First-principles data

TiN(111) having a complete layer of O at the next N positions with H on one O in three, as against amorphous SiO2 with 4.1 OH/nm², initial uptake of (1-ethyl-1,4-cyclohexadiene)(ethylbenzene)ruthenium with no inhibitor, precursor at 10 Pa
functional: transition-state theory on optB88-vdW//r²SCAN+rVV10 (no better than guessing on published processes)
remark: r2SCAN+rVV10 missed its lab check on sticking probabilities; first steps on ideal surfaces, not a film's selectivity; one patch of a glass that a learned potential made; the limits are for a further step that takes 1 s or no time; the reference surface relaxed to a lower form; the slab has a lower form; this approach missed its lab check on selectivity; uptake on SiO2 is rough; uptake on oxidised TiN is rough
log₁₀ of uptake rate on oxidized TiN over SiO2 (lower limit, 150 °C): -5.4
log₁₀ of uptake rate on oxidized TiN over SiO2 (lower limit, 350 °C): -6.8
upper limit of the common logarithm of the ratio of the uptake rate on oxidized TiN to that on SiO2 at 150 °C: 0.9
upper limit of the common logarithm of the ratio of the uptake rate on oxidized TiN to that on SiO2 at 350 °C: -1.0

Ru (0001), bare, reaction [C4H9S]* + TiI4 → I* + [C4H9S]TiI3 at a full inhibitor layer of butanethiol (bound by BuSH → C4H9S* + ½ H2; 5.7 per nm²), 1.57 nm² cell, gas at 10 Pa
functional: transition-state theory on r²SCAN+rVV10
remark: not checked against measurements; a higher saddle may lie on the way; an inhibitor lifts off the surface, over an unknown barrier; from a constrained structure, not a true saddle; includes a rearrangement of the surface; the top may be a constrained point on the way into the layer; with estimated vibrations
log10 of the net rate per site in s⁻¹ at 250 °C, ignoring competing reactions: -18.6
log10 of the net rate per site in s⁻¹ at 400 °C, ignoring competing reactions: -14.7
log10 of the net rate per site in s⁻¹ at 550 °C, ignoring competing reactions: -12.3

amorphous HfO2 with 6.7 OH per 100 Å² of surface, HfCl4 adsorbed on a full inhibitor layer of butanoic acid (bound by nPrCOOH + OH* → C4H7O2* + H2O; 5.0 per nm²), 1.19 nm² cell
functional: transition-state theory on rev-vdW-DF2//r²SCAN+rVV10
remark: not checked against measurements; one patch of a glass that a learned potential made; with estimated vibrations
log10 of the rate coefficient for molecular desorption in s⁻¹ at 150 °C: 12.9

bare amorphous Al2O3, reaction Ru(PhEt)(Et-chd) → Ru(PhEt)* + Et-chd (Ru(PhEt)(Et-chd) = (1-ethyl-1,4-cyclohexadiene)(ethylbenzene)ruthenium), 1.11 nm² cell
functional: rev-vdW-DF2//r²SCAN+rVV10
remark: this method missed its lab check on desorption; one patch of a glass that a learned potential made
E_des of the gaseous product: 0.86 eV

bare TiN(100) surface, reaction CCTBA → Co2(CO)5(C6H10)* + CO* (CCTBA = dicobalt hexacarbonyl tert-butylacetylene) at a full inhibitor layer of butanethiol (bound by BuSH → C4H9S* + ½ H2; 5.6 per nm²), less one molecule per cell,, 1.78 nm² cell
functional: rev-vdW-DF2//r²SCAN+rVV10
remark: not checked against measurements; from a constrained structure, not a true saddle; its electronic state is in doubt; the reference layer relaxed to a lower form
activation energy from the adsorbed state: 5.22 eV

model Ru native oxide: disordered RuO2 overlayer on Ru(0001), 3.8 OH per nm², tricarbonyl(trimethylenemethane)ruthenium adsorbed on a full inhibitor layer of pyridine (bound by pyridine → pyridine*; 1.9 per nm²), less one molecule per cell,, 1.57 nm² cell
functional: transition-state theory on r²SCAN+rVV10
remark: not checked against measurements; one patch of a glass that a learned potential made; with estimated vibrations
activation energy of non-dissociative desorption at 250 °C (Arrhenius): 1.28 eV
log10 of the desorption prefactor of the molecularly adsorbed species in s⁻¹ at 250 °C: 18.2
log10 of the rate coefficient for molecular desorption in s⁻¹ at 150 °C: 2.9
log10 of the rate coefficient for molecular desorption in s⁻¹ at 250 °C: 5.9
log10 of the rate coefficient for molecular desorption in s⁻¹ at 350 °C: 7.8

amorphous Si3N4 with 4.3 NH2 and 4.3 NH per nm², reaction N-[C6H12BO2]* + Hf(NMe2)4 → N-Hf(NMe2)3* + [C6H12BO2]NMe2 (Hf(NMe2)4 = tetrakis(dimethylamido)hafnium) at a full inhibitor layer of pinacolborane (bound by HBpin + H* → BC6H12O2* + H2; 1.7 per nm²), less one molecule per cell,, 1.16 nm² cell
functional: r²SCAN+rVV10
remark: one patch of a glass that a learned potential made; the slab has a lower form
net Bader charge of the reacting B atom at the TS: 2.35 e
net Bader charge of the reacting Hf atom at the TS: 2.48 e

amorphous SiO2 with 4.1 OH per 100 Å² of surface, reaction O-H* + Ru(EtCp)2 → O-Ru(EtCp)* + EtCpH (Ru(EtCp)2 = bis(ethylcyclopentadienyl)ruthenium) at a full inhibitor layer of (tert-butyl)(dimethylamino)dimethylsilane (bound by SiMe2(tBu)(NMe2) + H* → SiC6H15* + C2H7N; 2.1 per nm²), less one molecule per cell,, 1.45 nm² cell
functional: r²SCAN+rVV10
remark: an unconfirmed saddle; one patch of a glass that a learned potential made; the slab has a lower form
H–C distance between the reacting atoms in the transition state: 1.12 Å
Ru–O distance between the reacting atoms in the transition state: 3.00 Å
O–H distance between the reacting atoms in the transition state: 2.27 Å
smallest of 5 reacting Ru–C interatomic distances at the saddle point: 2.17 Å
largest of 5 reacting Ru–C interatomic distances at the saddle point: 2.45 Å

Cu (111), bare, RuO4 adsorbed on a full inhibitor layer of butyltrihydroxysilane (bound by Si(nBu)(OH)3 → SiC4H11O3* + ½ H2; 5.4 per nm²), 1.48 nm² cell
functional: rev-vdW-DF2//r²SCAN+rVV10
remark: not checked against measurements; the reference layer relaxed to a lower form
adsorption energy for molecular (undissociated) adsorption, negative if favourable: -0.37 eV

bare W(110), bis(diethylamino)silane adsorbed on a full inhibitor layer of butanethiol (bound by BuSH → C4H9S* + ½ H2; 6.1 per nm²), 1.48 nm² cell, gas at 10 Pa
functional: transition-state theory on optB88-vdW//r²SCAN+rVV10
remark: not checked against measurements; with estimated vibrations
log10 θeq of the intact molecule at 250 °C, neglecting reactions: -9.4

clean NiSi(010) (Pnma setting, b the shortest axis), reaction MoO2Cl2 → MoOCl2* + O*, 1.13 nm² cell
functional: optB88-vdW//r²SCAN+rVV10
remark: not checked against measurements; other bonds change too; the slab has a lower form
reaction energy to the adsorbed products, relative to the separated reactants: -1.96 eV

Mo (110), bare, reaction [C4H9S]* + InCp → C5H5* + [C4H9S]In (InCp = (cyclopentadienyl)indium) at a full inhibitor layer of butanethiol (bound by BuSH → C4H9S* + ½ H2; 5.9 per nm²), less one molecule per cell,, 1.54 nm² cell, gas at 10 Pa
functional: transition-state theory on optB88-vdW//r²SCAN+rVV10
remark: not checked against measurements; from a constrained structure, not a true saddle; with estimated vibrations
log10 of the net rate per site in s⁻¹ at 150 °C, ignoring competing reactions: -18.0
log10 of the net rate per site in s⁻¹ at 250 °C, ignoring competing reactions: -13.4
log10 of the net rate per site in s⁻¹ at 350 °C, ignoring competing reactions: -10.3

Si(100)-(2×1), with one NH2 and one H on each dimer, and every NH2 on the same side of the row, reaction [C4H9S]* + Ru(tmm)(CO)3 → [C4H9S]Ru(tmm)(CO)2* + CO (Ru(tmm)(CO)3 = tricarbonyl(trimethylenemethane)ruthenium) at a full inhibitor layer of butanethiol (bound by BuSH + NH2* → C4H9S* + NH3; 3.4 per nm²), less one molecule per cell,, 1.18 nm² cell
functional: optB88-vdW//r²SCAN+rVV10
remark: not checked against measurements; an unconfirmed saddle
apparent activation energy relative to the separated reactants: 0.95 eV
activation energy from the adsorbed state: 1.77 eV

amorphous Ta2O5 with 4.7 OH per nm², carrying the product of O-H* + MoO2(acac)2 → O-MoO2(acac)* + Hacac, reaction MoO2(acac)* + H2 → MoHO2* + Hacac, 1.27 nm² cell
functional: r²SCAN+rVV10
remark: one patch of a glass that a learned potential made; the precursor's own reaction is doubtful; the reference surface relaxed to a lower form; the slab has a lower form
H–O separation at the saddle point for the bond that forms: 1.34 Å
Mo–H separation at the saddle point for the bond that forms: 1.96 Å
transition-state distance of the cleaved H-H bond: 0.91 Å
shorter of the two scissile molybdenum–oxygen bond distances at the transition state: 1.98 Å
molybdenum–oxygen distance in the transition state for the longer of the two such bonds broken in the reaction: 3.17 Å
TS imaginary frequency (lower bound): 774 1/cm

hydroxylated w-ZnO(0001) with 5.6 bridging OH nm⁻², tetrakis(dimethylamido)hafnium adsorbed on a full inhibitor layer of aniline (bound by aniline + OH* → C6H6N* + H2O; 4.9 per nm²), 1.44 nm² cell
functional: HSE06-D3(BJ)//r²SCAN+rVV10
remark: not checked against measurements; the polar slab has an unscreened field
adsorption energy for molecular (undissociated) adsorption, negative if favourable: -0.71 eV

W native oxide, modeled as a-WO3 with 4.1 OH/nm², HfCl4 adsorbed on a full inhibitor layer of trimethoxy(propyl)silane (bound by Si(nPr)(OMe)3 + H* → SiC5H13O2* + CH4O; 2.0 per nm²), less one molecule per cell,, 1.46 nm² cell, gas at 10 Pa
functional: transition-state theory on r²SCAN+rVV10
remark: not checked against measurements; one patch of a glass that a learned potential made; with estimated vibrations
log10 θeq of the intact molecule at 250 °C, neglecting reactions: 0.0

bare tetragonal W2N(001), β-Mo2N-type, reaction Hf(NMe2)4 → Hf(NMe2)3* + NMe2* (Hf(NMe2)4 = tetrakis(dimethylamido)hafnium), 1.46 nm² cell
functional: optB88-vdW//r²SCAN+rVV10
remark: r2SCAN+rVV10 missed its lab check on barriers; its electronic state is in doubt; the saddle may be that of another motion; the slab has a lower form
activation energy from the adsorbed state: 0.54 eV
apparent activation energy relative to the separated reactants: -3.59 eV

clean Cu(111) surface versus an a-Ta2O5 surface with 4.7 OH groups per nm², initial uptake of bis(cyclopentadienyl)dimethylhafnium with no inhibitor, precursor at 10 Pa
functional: transition-state theory on rev-vdW-DF2//r²SCAN+rVV10 (no better than guessing on published processes)
remark: this method missed its lab check on sticking probabilities; first steps on ideal surfaces, not a film's selectivity; one patch of a glass that a learned potential made; the limits are for a further step that takes 1 s or no time; the slab has a lower form; this approach missed its lab check on selectivity; uptake on Cu(111) may be too high; uptake on Ta2O5 may be too high
lower bound on log10 of the ratio of uptake rates, Cu(111) to Ta2O5, at 150 °C: -10.5
lower bound on log10 of the ratio of uptake rates, Cu(111) to Ta2O5, at 250 °C: -9.4
lower bound on log10 of the ratio of uptake rates, Cu(111) to Ta2O5, at 350 °C: -8.3
upper estimate of log10 of the uptake rate on Cu(111) relative to Ta2O5 at 150 °C: -6.8
upper estimate of log10 of the uptake rate on Cu(111) relative to Ta2O5 at 250 °C: -6.6

bare NiAl(110) surface, reaction MoF6 → MoF5* + F*, 0.92 nm² cell, gas at 10 Pa
functional: transition-state theory on rev-vdW-DF2//r²SCAN+rVV10
remark: this method missed its lab check on sticking probabilities; a higher saddle may lie on the way; a lower path may exist; other bonds change too; the adsorbed molecule has a nearly broken bond
log10 of the net rate per site in s⁻¹ at 150 °C, ignoring competing reactions: 4.2
log10 of the net rate per site in s⁻¹ at 250 °C, ignoring competing reactions: 4.0
log10 of the net rate per site in s⁻¹ at 350 °C, ignoring competing reactions: 3.8
log10 of the net rate per site in s⁻¹ at 450 °C, ignoring competing reactions: 3.4

amorphous Si2N2O with 1.7 NH2, 3.4 OH and 3.4 NH per nm², bis(ethylcyclopentadienyl)ruthenium adsorbed on a full inhibitor layer of (dimethylamino)trimethylsilane (bound by SiMe3(NMe2) + H* → SiC3H9* + C2H7N; 2.5 per nm²), 1.18 nm² cell
functional: transition-state theory on r²SCAN+rVV10
remark: not checked against measurements; one patch of a glass that a learned potential made; the slab has a lower form; with estimated vibrations
activation energy of non-dissociative desorption at 250 °C (Arrhenius): 0.56 eV
log10 of the desorption prefactor of the molecularly adsorbed species in s⁻¹ at 250 °C: 18.2
log10 of the rate coefficient for molecular desorption in s⁻¹ at 150 °C: 11.5
log10 of the rate coefficient for molecular desorption in s⁻¹ at 250 °C: 12.8

amorphous MoO3 with 4.1 OH per nm² (a model of molybdenum's native oxide), reaction O-[C4H12NSi]* + HfCl4 → O-HfCl3* + [C4H12NSi]Cl at a full inhibitor layer of bis(dimethylamino)dimethylsilane (bound by SiMe2(NMe2)2 + H* → SiC4H12N* + C2H7N; 2.0 per nm²), 1.46 nm² cell
functional: rev-vdW-DF2//r²SCAN+rVV10
remark: not checked against measurements; an unconfirmed saddle; one patch of a glass that a learned potential made
apparent activation energy relative to the separated reactants: 0.15 eV
activation energy from the adsorbed state: 1.04 eV